DFT results

With r2SCAN meta-GGA, we obtain for a Zn atom (bonded to 4 O; 3.67 Å from the defect) at interstitial H (charge +1; as a hydroxyl; nearest metals Zn at 2.5 Å, Zn at 2.5 Å, Zn at 2.5 Å, Zn at 2.9 Å and Ga at 2.9 Å) in Ga-Zn-O in the amorphous phase (Ga:Zn at. ratio 1:2) (remark: not checked against measurements; a learned potential made the glass; without the cell's charged background, about 0.2 eV higher per unit of positive charge; with the core hole its sign may differ) an initial-state Zn 1s binding-energy shift (relative to its element's mean in the defect-free film) of 0.39 eV and an initial-state Zn 1s binding-energy shift (relative to the same atom without the defect) of 0.09 eV.
Calculations on a Zn atom (neighbours O at 1.95, 2.01, 2.07 and 2.13 Å; nearest metal Zn at 3.26 Å) in In-Zn-O in the amorphous phase (In:Zn at. ratio 5:1) (defect-free, quenched sample 1) with r2SCAN meta-GGA (remark: not checked against measurements; a learned potential made the glass) yield an initial-state Zn 1s binding-energy shift (relative to its element's mean in the defect-free film) of 0.18 eV.
Calculations on a Zn atom (bonded to 5 O; 3.04 Å from the defect) at interstitial H (charge +1; as a hydroxyl; nearest metals Ga at 2.4 Å, Zn at 2.5 Å, In at 2.9 Å, Zn at 2.9 Å and Zn at 3.0 Å) in low-density a-InGaZnO₄ model with ρ = 5.24 g·cm⁻³ with r2SCAN meta-GGA (remark: not checked against measurements; a learned potential made the glass; includes a lasting rearrangement of the glass; without the cell's charged background, about 0.2 eV higher per unit of positive charge; with the core hole its sign may differ) yield an initial-state Zn 1s binding-energy shift (relative to its element's mean in the defect-free film) of 0.23 eV and an initial-state Zn 1s binding-energy shift (relative to the same atom without the defect) of 0.02 eV.
Calculations on a Zn atom (bonded to 5 O; to 4 O without the defect; 2.62 Å from the defect) at interstitial H (charge -1; as a hydroxyl; nearest metals Ga at 2.3 Å, Ga at 2.4 Å, Zn at 2.6 Å, Zn at 2.6 Å and Zn at 2.6 Å) in a-InGaZnO (In:Ga:Zn = 2:1:1) with r2SCAN meta-GGA (remark: not checked against measurements; a learned potential made the glass; it may ionize in a larger cell; metals trap two of the electrons, and in HSE06 such forms are almost never as stable as charge +1; without the cell's charged background, about 0.2 eV higher per unit of positive charge; with the core hole its sign may differ) yield an initial-state Zn 1s binding-energy shift (relative to its element's mean in the defect-free film) of -0.04 eV and an initial-state Zn 1s binding-energy shift (relative to the same atom without the defect) of -0.21 eV.
With r2SCAN meta-GGA, we obtain for a Zn atom (bonded to 4 O; 3.85 Å from the defect) at interstitial H (charge -1; as H on metal; nearest metals In at 1.8 Å, In at 2.1 Å, Zn at 2.3 Å, In at 3.2 Å and In at 3.3 Å) in a-InGaZnO (In:Ga:Zn = 5:1:3) (remark: not checked against measurements; a learned potential made the glass; usually not the lowest form at this charge; includes a lasting rearrangement of the glass; without the cell's charged background, about 0.2 eV higher per unit of positive charge; with the core hole its sign may differ) an initial-state Zn 1s binding-energy shift (relative to its element's mean in the defect-free film) of 0.58 eV and an initial-state Zn 1s binding-energy shift (relative to the same atom without the defect) of -0.01 eV.
Calculations on a Zn atom (bonded to 4 O; 3.01 Å from the defect) at interstitial H (charge +1; as a hydroxyl; nearest metals Zn at 2.5 Å, In at 2.6 Å, In at 2.6 Å, Zn at 2.6 Å and Zn at 2.9 Å) in amorphous In-Zn oxide (In:Zn = 1:1) with r2SCAN meta-GGA (remark: not checked against measurements; a learned potential made the glass; includes a lasting rearrangement of the glass; without the cell's charged background, about 0.2 eV higher per unit of positive charge; with the core hole its sign may differ) yield an initial-state Zn 1s binding-energy shift (relative to its element's mean in the defect-free film) of 0.07 eV and an initial-state Zn 1s binding-energy shift (relative to the same atom without the defect) of -0.03 eV.
With r2SCAN meta-GGA, we obtain for a Zn atom (bonded to 4 O; 3.80 Å from the defect) at interstitial H (charge -1; as a hydroxyl; nearest metals In at 2.5 Å, In at 2.6 Å, In at 2.8 Å, In at 2.8 Å and Zn at 3.4 Å) in a-InGaZnO (In:Ga:Zn = 10:1:1) (remark: not checked against measurements; a learned potential made the glass; it may ionize in a larger cell; metals trap two of the electrons, and in HSE06 such forms are almost never as stable as charge +1; without the cell's charged background, about 0.2 eV higher per unit of positive charge; with the core hole its sign may differ) an initial-state Zn 1s binding-energy shift (relative to its element's mean in the defect-free film) of -0.41 eV and an initial-state Zn 1s binding-energy shift (relative to the same atom without the defect) of -0.13 eV.
Calculations on a Zn atom (neighbours O at 1.91, 2.05, 2.05 and 2.07 Å; nearest metal Ga at 2.68 Å; 2.16 Å from the defect) at an O vacancy (charge +2; the missing O was bonded to 4 Zn; nearest metals Zn at 2.0 Å, Zn at 2.1 Å, Zn at 2.2 Å, Zn at 2.8 Å and Zn at 3.3 Å) in a-InGaZnO (In:Ga:Zn = 1:1:4) with r2SCAN meta-GGA (remark: not checked against measurements; a learned potential made the glass; without the cell's charged background, about 0.2 eV higher per unit of positive charge; with the core hole its sign may differ) yield an initial-state Zn 1s binding-energy shift (relative to its element's mean in the defect-free film) of 0.46 eV and an initial-state Zn 1s binding-energy shift (relative to the same atom without the defect) of 0.64 eV.
Calculations on a Zn atom (bonded to 4 O; 2.60 Å from the defect) at an O vacancy (charge +2; the missing O was bonded to 4 Zn; nearest metals Zn at 1.9 Å, Zn at 2.3 Å, Zn at 2.3 Å, Zn at 2.6 Å and Zn at 3.1 Å) in In-Zn-O in the amorphous phase (In:Zn at. ratio 1:5) with r2SCAN meta-GGA (remark: not checked against measurements; a learned potential made the glass; without the cell's charged background, about 0.2 eV higher per unit of positive charge; with the core hole its sign may differ) yield an initial-state Zn 1s binding-energy shift (relative to its element's mean in the defect-free film) of 0.13 eV and an initial-state Zn 1s binding-energy shift (relative to the same atom without the defect) of 0.23 eV.
With r2SCAN meta-GGA, we obtain for a Zn atom (bonded to 6 O; 3.48 Å from the defect) at an O vacancy (charge 0; the missing O was bonded to 2 In, 1 Ga and 1 Zn; nearest metals Zn at 1.8 Å, In at 1.8 Å, Ga at 2.3 Å, In at 2.6 Å and Zn at 3.3 Å) in amorphous In-Ga-Zn oxide (In:Ga:Zn = 1:3:6) (remark: not checked against measurements; a learned potential made the glass; it may ionize in a larger cell; with the core hole its sign may differ) an initial-state Zn 1s binding-energy shift (relative to its element's mean in the defect-free film) of -0.06 eV and an initial-state Zn 1s binding-energy shift (relative to the same atom without the defect) of 0.16 eV.
Calculations on a Zn atom (bonded to 5 O; 3.29 Å from the defect) at interstitial H (charge +1; as a hydroxyl; nearest metals Zn at 2.5 Å, Zn at 2.6 Å, In at 2.6 Å, In at 2.6 Å and Zn at 2.8 Å) in amorphous In-Zn oxide (In:Zn = 1:2) with r2SCAN meta-GGA (remark: not checked against measurements; a learned potential made the glass; without the cell's charged background, about 0.2 eV higher per unit of positive charge; with the core hole its sign may differ) yield an initial-state Zn 1s binding-energy shift (relative to its element's mean in the defect-free film) of 0.11 eV and an initial-state Zn 1s binding-energy shift (relative to the same atom without the defect) of 0.11 eV.
Calculations on a Zn atom (bonded to 4 O; to 5 O without the defect; 2.36 Å from the defect) at interstitial H (charge +1; as a hydroxyl; nearest metals Ga at 2.3 Å, Ga at 2.3 Å, Zn at 2.4 Å, Zn at 2.5 Å and In at 2.6 Å) in a-InGaZnO (In:Ga:Zn = 2:2:1) with r2SCAN meta-GGA (remark: not checked against measurements; a learned potential made the glass; includes a lasting rearrangement of the glass; without the cell's charged background, about 0.2 eV higher per unit of positive charge; with the core hole its sign may differ) yield an initial-state Zn 1s binding-energy shift (relative to its element's mean in the defect-free film) of 0.24 eV and an initial-state Zn 1s binding-energy shift (relative to the same atom without the defect) of 0.11 eV.
Calculations on a Zn atom (bonded to 4 O; 2.63 Å from the defect) at interstitial H (charge -1; as a hydroxyl; nearest metals Ga at 2.4 Å, Zn at 2.5 Å, Zn at 2.5 Å, Zn at 2.6 Å and Zn at 3.0 Å) in Ga-Zn-O in the amorphous phase (Ga:Zn at. ratio 1:5) with r2SCAN meta-GGA (remark: not checked against measurements; a learned potential made the glass; it may ionize in a larger cell; metals trap two of the electrons, and in HSE06 such forms are almost never as stable as charge +1; includes a lasting rearrangement of the glass; without the cell's charged background, about 0.2 eV higher per unit of positive charge; with the core hole its sign may differ) yield an initial-state Zn 1s binding-energy shift (relative to its element's mean in the defect-free film) of -0.55 eV and an initial-state Zn 1s binding-energy shift (relative to the same atom without the defect) of 0.17 eV.
With r2SCAN meta-GGA, we obtain for a Zn atom (bonded to 5 O; 2.54 Å from the defect) at interstitial H (charge +1; as a hydroxyl; nearest metals Ga at 2.5 Å, Ga at 2.5 Å, Zn at 2.5 Å, Zn at 2.5 Å and Ga at 2.6 Å) in Ga-Zn-O in the amorphous phase (Ga:Zn at. ratio 5:1) (remark: not checked against measurements; a learned potential made the glass; includes a lasting rearrangement of the glass; without the cell's charged background, about 0.2 eV higher per unit of positive charge; with the core hole its sign may differ) an initial-state Zn 1s binding-energy shift (relative to its element's mean in the defect-free film) of -0.07 eV and an initial-state Zn 1s binding-energy shift (relative to the same atom without the defect) of -0.10 eV.
Calculations on a Zn atom (bonded to 5 O; 3.44 Å from the defect) at an O vacancy holding one H (charge -1; as H on metal; the missing O was bonded to 3 Ga; nearest metals Ga at 1.6 Å, Ga at 1.8 Å, Ga at 2.1 Å, Ga at 3.4 Å and Ga at 3.6 Å) in a-InGaZnO (In:Ga:Zn = 1:3:2) with r2SCAN meta-GGA (remark: not checked against measurements; a learned potential made the glass; metals trap two of the electrons, and in HSE06 such forms are almost never as stable as charge +1; without the cell's charged background, about 0.2 eV higher per unit of positive charge; with the core hole its sign may differ) yield an initial-state Zn 1s binding-energy shift (relative to its element's mean in the defect-free film) of -0.15 eV and an initial-state Zn 1s binding-energy shift (relative to the same atom without the defect) of -0.03 eV.
Calculations on a Zn atom (bonded to 4 O; 2.08 Å from the defect) at an O vacancy holding one H (charge -1; as H on metal; the missing O was bonded to 1 In and 3 Zn; nearest metals Zn at 1.5 Å, Zn at 2.0 Å, Zn at 2.1 Å, In at 2.1 Å and In at 3.5 Å) in amorphous In-Zn oxide (In:Zn = 1:3) with r2SCAN meta-GGA (remark: not checked against measurements; a learned potential made the glass; it may ionize in a larger cell; metals trap two of the electrons, and in HSE06 such forms are almost never as stable as charge +1; without the cell's charged background, about 0.2 eV higher per unit of positive charge; with the core hole its sign may differ) yield an initial-state Zn 1s binding-energy shift (relative to its element's mean in the defect-free film) of 0.40 eV and an initial-state Zn 1s binding-energy shift (relative to the same atom without the defect) of 0.25 eV.
Calculations on a Zn atom (bonded to 5 O; 2.41 Å from the defect) at interstitial H (charge -1; as a hydroxyl; nearest metals Zn at 2.3 Å, Zn at 2.4 Å, Ga at 2.5 Å, In at 2.7 Å and In at 3.0 Å) in a-InGaZnO (In:Ga:Zn = 1:2:1) with r2SCAN meta-GGA (remark: not checked against measurements; a learned potential made the glass; metals trap two of the electrons, and in HSE06 such forms are almost never as stable as charge +1; without the cell's charged background, about 0.2 eV higher per unit of positive charge; with the core hole its sign may differ) yield an initial-state Zn 1s binding-energy shift (relative to its element's mean in the defect-free film) of -0.06 eV and an initial-state Zn 1s binding-energy shift (relative to the same atom without the defect) of 0.16 eV.
Calculations on a Zn atom (bonded to 4 O; 3.79 Å from the defect) at an O vacancy (charge +2; the missing O was bonded to 2 Ga and 2 Zn; nearest metals Ga at 1.8 Å, Ga at 2.4 Å, Zn at 2.5 Å, Zn at 2.8 Å and Zn at 2.8 Å) in Ga-Zn-O in the amorphous phase (Ga:Zn at. ratio 1:1) with r2SCAN meta-GGA (remark: not checked against measurements; a learned potential made the glass; includes a lasting rearrangement of the glass; without the cell's charged background, about 0.2 eV higher per unit of positive charge; with the core hole its sign may differ) yield an initial-state Zn 1s binding-energy shift (relative to its element's mean in the defect-free film) of 0.18 eV and an initial-state Zn 1s binding-energy shift (relative to the same atom without the defect) of 0.13 eV.
With r2SCAN meta-GGA, we obtain for a Zn atom (bonded to 4 O; 3.28 Å from the defect) at an O vacancy holding two H (charge 0; as two H on metals; the missing O was bonded to 3 In and 1 Zn; nearest metals Zn at 2.1 Å, In at 2.2 Å, In at 2.3 Å, In at 2.5 Å and Zn at 3.1 Å) in a-InGaZnO (In:Ga:Zn = 4:2:3) (remark: not checked against measurements; a learned potential made the glass; with the core hole its sign may differ) an initial-state Zn 1s binding-energy shift (relative to its element's mean in the defect-free film) of 0.30 eV and an initial-state Zn 1s binding-energy shift (relative to the same atom without the defect) of 0.02 eV.
Calculations on a Zn atom (neighbours O at 1.95, 1.99, 2.00, 2.07 and 2.46 Å; nearest metal Ga at 2.94 Å; 2.47 Å from the defect) at interstitial H (charge +1; as a hydroxyl; nearest metals Zn at 2.5 Å, Ga at 2.5 Å, In at 2.6 Å, In at 2.8 Å and In at 2.9 Å) in amorphous In-Ga-Zn oxide (In:Ga:Zn = 3:1:2) with r2SCAN meta-GGA (remark: not checked against measurements; a learned potential made the glass; without the cell's charged background, about 0.2 eV higher per unit of positive charge; with the core hole its sign may differ) yield an initial-state Zn 1s binding-energy shift (relative to its element's mean in the defect-free film) of 0.26 eV and an initial-state Zn 1s binding-energy shift (relative to the same atom without the defect) of 0.71 eV.
With r2SCAN meta-GGA, we obtain for a Zn atom (bonded to 3 O and 1 H; to 4 O without the defect; 1.84 Å from the defect) at an O vacancy holding two H (charge 0; as two H on metals; the missing O was bonded to 2 In and 2 Zn; nearest metals Zn at 2.1 Å, Zn at 2.2 Å, In at 2.2 Å, In at 2.5 Å and Zn at 3.5 Å) in amorphous In-Ga-Zn oxide (In:Ga:Zn = 1:1:2) (remark: not checked against measurements; a learned potential made the glass; with the core hole its sign may differ) an initial-state Zn 1s binding-energy shift (relative to its element's mean in the defect-free film) of 0.78 eV and an initial-state Zn 1s binding-energy shift (relative to the same atom without the defect) of 0.52 eV.
With r2SCAN meta-GGA, we obtain for a Zn atom (bonded to 4 O; 3.70 Å from the defect) at an O vacancy holding one H (charge -1; as H on metal; the missing O was bonded to 1 In and 3 Zn; nearest metals Zn at 1.6 Å, Zn at 1.8 Å, In at 2.0 Å, Zn at 2.2 Å and Zn at 3.1 Å) in a-InGaZnO (In:Ga:Zn = 5:1:6) (remark: not checked against measurements; a learned potential made the glass; it may ionize in a larger cell; metals trap two of the electrons, and in HSE06 such forms are almost never as stable as charge +1; without the cell's charged background, about 0.2 eV higher per unit of positive charge; with the core hole its sign may differ) an initial-state Zn 1s binding-energy shift (relative to its element's mean in the defect-free film) of 0.01 eV and an initial-state Zn 1s binding-energy shift (relative to the same atom without the defect) of -0.14 eV.
With r2SCAN meta-GGA, we obtain for a Zn atom (with a share of the trapped electrons; neighbours O at 1.94, 2.00 and 2.04 Å; nearest metal Zn at 2.46 Å; 4.22 Å from the defect) at interstitial H (charge -1; as a hydroxyl; nearest metals Ga at 2.4 Å, Zn at 2.4 Å, Zn at 2.6 Å, Zn at 2.7 Å and Zn at 2.9 Å) in amorphous In-Ga-Zn oxide (In:Ga:Zn = 2:1:2) (remark: not checked against measurements; a learned potential made the glass; metals trap two of the electrons, and in HSE06 such forms are almost never as stable as charge +1; includes a lasting rearrangement of the glass; without the cell's charged background, about 0.2 eV higher per unit of positive charge; with the core hole its sign may differ) an initial-state Zn 1s binding-energy shift (relative to its element's mean in the defect-free film) of 0.93 eV and an initial-state Zn 1s binding-energy shift (relative to the same atom without the defect) of 0.59 eV.